Simulation summary

| formula | symmetry | case | theory | remark | D_D/D_H at 100 °C | D_D/D_H at 400 °C | D_D/D_H at 800 °C |
|---|---|---|---|---|---|---|---|
| WSi2 | I4/mmm | H migration by the interstitial mechanism, no tunneling, direction unspecified | r2SCAN + harmonic transition-state theory | not checked against measurements | 0.94 | 0.82 | 0.76 |
| TaSi2 | P6_222 | interstitial hydrogen diffusion, over-barrier hopping only, direction not stated | r2SCAN + harmonic transition-state theory | not checked against measurements | 0.79 | 0.74 | 0.73 |